r²SCAN gives an O atom (bonded to 3 In and 1 Zn; 2.37 Å from the defect) at an O vacancy holding one H (charge +1; as H on metal; the missing O was bonded to 3 In and 1 Ga; nearest metals Ga at 1.9 Å, In at 2.3 Å, In at 2.4 Å, In at 2.5 Å and In at 3.0 Å) in a-InGaZnO4 at a low density of 5.53 g/cm³ (remark: such values missed their lab check; a learned potential made the glass) a ¹⁷O quadrupole coupling C_Q (eQV_zz/h) of -1.65 MHz and a quadrupolar asymmetry of 0.11.